Computed values

formula, symmetry, system, theory, net spin on all the Ga atoms [electrons], net spin on all the In atoms [electrons], net spin on all the Mn atoms [electrons], net spin on all the O atoms [electrons], net spin on all the Zn atoms [electrons]
IGZO, P2/m, "Mn incorporated on the Ga sublattice (Mn_Ga), Ga and Zn ordered in rows, charge +1, spin 3/2, about Cs symmetry", PBEsol on HSE06 geometries, 0.03, 0.01, 2.64, 0.30, 0.01